First-principles data

compound, system, functional, remark, result
O_i near the a-Al₂O₃/a-InGa₃Zn₂O₈ interface, "0.9 Å into the amorphous InGa3Zn2O8 from interface 2, bonded to 1 Al + 1 In + 1 O at charge +2, bonded to 1 Ga + 1 In + 1 Zn at charge -2", HSE06, one site in one model; the glass itself may hold the carrier; not converged with the cell's size; this method missed its lab check, +2/0 trap level above the valence band edge of amorphous InGa₃Zn₂O₈ 0.79 eV; E_CBM(a-InGa₃Zn₂O₈) − ε(+2/0) 2.07 eV; +2/0 trap level above the valence band edge of amorphous Al₂O₃ 0.41 eV; E_CBM(a-Al₂O₃) − ε(+2/0) 5.03 eV
W on Ga's site near the interface of amorphous HfO2 on amorphous InGa3Zn2O8, 1.5 Å into the amorphous InGa3Zn2O8 from interface 1, HISS, one site in one model; one charge is only metastable; includes a wider rearrangement of the stack; the same calculation in HSE06 missed its lab check, +2/+1 trap level above the valence band edge of amorphous InGa₃Zn₂O₈ 5.01 eV